Within PBEsol, a neutral nitrogen monovacancy (V$_{N}$) (site 1 of 3) in Ga$_2$NP (space group P3m1) (36-atom supercell) is found to have a calculated E$_{gap}$ (HOMO-LUMO) of 0.000 eV.

Within PBEsol, lead at the bismuth position (Pb$_{Bi}$) in LuNiBi intermetallic (space group I$\bar{4}$m2) (-1% biaxial strain in the (001) plane, 1/8 doping) is found to have a calculated E$_{gap}$ (HOMO-LUMO) of 0.000 eV.

Within PBE, Ge6Si17P (space group Cm) is found to have a calculated E$_{gap}$ (HOMO-LUMO) of 0.000 eV and a calculated largest spacing between adjacent energy levels near the Fermi level of 0.201 eV.

Within HSE06, Sb substituting for Se (site 2 of 4) in Cd3Hg3S2Se4 (space group P3m1) (25% Sb) is found to have a calculated E$_{gap}$ (HOMO-LUMO) of 0.000 eV.

Neutral tellurium on the mercury site (Te$_{Hg}$) in Cd$_2$HgS$_2$Te (space group P3m1) (24-atom supercell) was studied in PBE, where its calculated E$_{gap}$ (HOMO-LUMO) equals 0.051 eV.

Within PBE+D3(BJ), Bi substituting for Se in Sn2S3Se (space group P2/m) (1 in 4) is found to have a calculated E$_{gap}$ (HOMO-LUMO) of 0.000 eV.

Si$_7$P (space group Amm2) (intermediate defect pair) was studied in PBEsol, where its calculated E$_{gap}$ (HOMO-LUMO) equals 0.000 eV.

A neutral As-on-Te antisite (site 3 of 3) in As2Te3 (space group C2/m) (30-atom cell) was studied in LDA (remark: doubtful), where its calculated E$_{gap}$ (HOMO-LUMO) equals 0.000 eV.